Computed values

Task: estimate the r2SCAN result for Au2Cu3 (C2/m).
Answer: minimum pair distance r_min around Au sites 2.618 Å